Al3PAs2 [I-4m2, no. 119], on the lattice of Ga3PAs2 by LDA (remark: doubtful) => electron effective mass 0.33 electron masses
La2CoNi7Zn2 [P-6m2, no. 187], +3% biaxial strain in the (0001) plane by GGA-PBEsol => calculated band gap 0.00 eV
CsPbSnI5 [Fmmm, no. 69], +1% uniaxial strain along [010] by GGA-PBE => volume 44.8 Å³ per atom
LiScO2 [P-6m2, no. 187] by MACE-MPA-0 (machine-learned potential) => volume 11.8 Å³ per atom
Mo4S3Te5 [Pm, no. 6], +3% biaxial strain in the (001) plane by PBE+D3(BJ) => volume 22.3 Å³ per atom
KAgO [I4/mmm, no. 139] by r²SCAN (remark: doubtful: it includes the strain energy of another functional's geometry) => formation energy -0.91 eV per atom
Ag2NiSn [Pm, no. 6], +2.25% biaxial strain in the (001) plane by GGA-PBEsol => density of states within about 0.2 eV of the Fermi level 0.418 states/eV per atom, energy relative to the unstrained cell 6.826 meV/atom, mean in-plane stress, positive in tension 2.890 GPa
Sn4S4Se3Te [P3m1, no. 156], -1% uniaxial strain along [11-20] by PBE+D3(BJ) => lattice constant a 3.772 Å, lattice constant c 24.03 Å, density 5.463 g/cm³, mean distance to the nearest neighbour 2.665 Å, shortest distance from Se to its first shell of neighbours 2.698 Å, longest distance from Se to its first shell of neighbours 2.726 Å